Calculated properties

Formula, Symmetry, System, Method, Result
Ca2Mg3Si, R-3m, -, PET-OMAD-S (machine-learned potential), bulk modulus K 36 GPa
luzonite Ga0.75Al0.25As, P-43m, "under biaxial strain of +2.4% in the (001) plane, other dimensions fixed", RPBE+D4, m_e* 0.05 m_e
ordered W0.25Mo0.75S2, Pmm2, -, HSE06@PBE, calculated smallest valence-to-conduction band gap at the same k-point 1.958 eV
Mo3V3Ta2, Pmm2, -, LDA, "near-Fermi-level density of states (DOS, window half-width ≈ 0.2 eV) 1.043 states/eV per atom"
PbCa3Se, Pm-3m, at 1 GPa, rSCAN, atomic volume 32.1 Å3/atom
ordered Ge0.375Si0.625, Amm2, uniaxial strain ∥ [010]: -0.8%, Tersoff (force field), lowest optical phonon frequency at Γ (imaginary shown as negative) 123.7 cm-1
In2Ga3As5, R3m, +1% biaxial strain in the (0001) plane, PET-MAD-S 1.6 (machine-learned potential), atomic volume 25.4 Å3/atom
Zr2LaKO6, I-42m, at 3 GPa, PBE, atomic volume 13.9 Å3/atom